crystal & space group & theory & enthalpy of formation [eV per atom] \\
\hline
GeSi15 & P1, No. 1 & HSE06 & 0.00 \\